[r2SCAN+SOC] hexagonal barium disilicide (BaSi2) (P6/mmm), (10-11) facet, thickness t = 8.7 Å: electronic density of states near the Fermi level (within about 0.2 eV) = 0.373 states/eV per atom
[r2SCAN] rhombohedral BaPtPd2Ga4 (R-3m), Al incorporated on the Ga sublattice (13-fold site), 1 in every 16 substituted: substitution energy = -0.66 eV
[r2SCAN+SOC] monoclinic Sc3MoN4 (P2/c): electronic density of states near the Fermi level (within about 0.4 eV) = 0.185 states/eV per atom
[r2SCAN] Au2Cu3 (I4/mmm), (110) surface, 8.6 Å film: electronic density of states near the Fermi level (within about 0.2 eV) = 0.299 states/eV per atom
[r2SCAN] tetragonal AcZn2VN4 (I-42m), (100) facet, thickness t = 5.3 Å: conduction band minimum below the vacuum level = 4.00 eV
[HSE06] rhombohedral SrRu2IrGa4 (R-3m): electronic density of states near the Fermi level (within about 0.4 eV) = 0.389 states/eV per atom
[PBEsol] trigonal IrRh6Co7 (P3m1), Cu incorporated on the Co sublattice (site 7 of 7), x_Cu = 4.76%: a = 2.619 Å, c lattice constant = 28.93 Å, average of the 12 shortest interatomic distances from the doping site = 2.570 Å, per-atom volume change ΔV/V_0 = 0.235 %
[r2SCAN+rVV10] orthorhombic Co5Ni2Ga (Amm2), Cd incorporated on the Ga sublattice, 1 in every 4 substituted: electronic density of states near the Fermi level (within about 0.4 eV) = 0.798 states/eV per atom, electron spin polarization in an energy window around E_F = -61.41 %, net μ_spin per cell = 39.65 μ_B, maximum atom-resolved spin moment = 1.982 μ_B
[PBEsol] rhombohedral TaCr3S8 (R-3m): electronic density of states near the Fermi level (within about 0.4 eV) = 0.525 states/eV per atom, electron spin polarization in an energy window around E_F = 64.81 %, maximum atom-resolved spin moment = 2.273 μ_B
[PET-OMat-S (machine-learned potential)] monoclinic CoCu7Al2 (Pm): G_H = 44.98 GPa, VRH-averaged elastic modulus E = 121.1 GPa, highest Gamma-point phonon wavenumber of the calculated cell = 441.2 cm^-1, mixing enthalpy with respect to R-3m Cu4Al and R-3m Co4Al = 15.74 meV per atom, Poisson's ratio ν_H in the Hill approximation = 0.346, longitudinal sound velocity v_l (polycrystalline) = 5.045 km s⁻¹
[SevenNet-l3i5 (machine-learned potential)] monoclinic Ga3Al3As2Sb4 (Pm), neutral Al vacancy (site 3 of 3), vs. pure elements, 24 atoms/cell: formation energy = 1.52 eV
[r2SCAN+D3(BJ)] monoclinic Rb4SbAsSn2H2 (Pm) (remark: doubtful: it includes the strain energy of another functional's geometry): formation energy from the elements = -0.42 eV/atom
[HSE06] tetragonal MgSc3Pd2 (P4/mmm), (110) facet, thickness t = 11.9 Å (remark: doubtful: it includes the strain energy of another functional's geometry): surface energy = 1.25 J m⁻²
[DD-RSH-CAM] orthorhombic Ca4N2Se (Cmcm): calculated largest energy gap near the Fermi level = 1.930 eV, calculated energy gap between occupied and unoccupied states = 1.930 eV
[PBEsol] monoclinic Hf2Se3 (P2_1/m), (110) facet, thickness t = 12.7 Å (remark: doubtful: the cell's symmetry or starting geometry may have kept it from a lower structure): surface energy = 1.38 J m⁻²
[HSE06+D3(BJ)] monoclinic ordered Hf0.5Zr0.5STe (C2/m): electronic density of states near the Fermi level (within about 0.2 eV) = 0.066 states/eV per atom